With PET-OMat-S (machine-learned potential), we obtain for Mn3Si (trimanganese silicide) (Pm-3m) an E_f of -0.3 eV per atom. As measured, Mn3Si (Fm-3m) has a formation enthalpy of -25.6 kcal/mol (298 K).